First-principles data

At the MACE-MPA-0 (machine-learned potential) level, SnC3Si20 (P3m1) (remark: doubtful: the cell and its end members may not have kept one structure) shows an energy of mixing from SnSi5 and CSi5 in the P3m1 structure of 0.055 meV/atom.